Computed values

r²SCAN predicts that orthorhombic barium titanate has a formation energy of -3.41 eV/atom. When BaTiO3 (P4mm) is measured, the formation enthalpy is -1659.8 kJ/mol (298 K).

r²SCAN+rVV10 gives orthorhombic Li4Ba2SrBi4 (Immm, orthorhombic) a formation energy of -0.95 eV/atom.

r²SCAN+rVV10 predicts that rhombohedral Ca3C16I2 (R-3m, rhombohedral) has a formation energy of -0.31 eV/atom.

r²SCAN predicts that Chevrel-phase MgMo3Se4 (P-1) has a formation energy of -0.77 eV/atom.